| Compound | Functional | Remark | Substitution energy of Rh for N, Rh from solid Rh, N returned to gaseous NH3 minus 3/2 H2 [eV] | Energy of segregation from the corresponding site 4.3 Å deep to this site (negative if favorable) [eV] |
|---|---|---|---|---|
| one Rh_N substitutional defect at 2.1 Å depth under the TiN(100) surface | RPBE on rescaled rev-vdW-DF2 geometries | the same calculation in rev-vdW-DF2 missed its lab check on pure metals | 5.14 | -0.26 |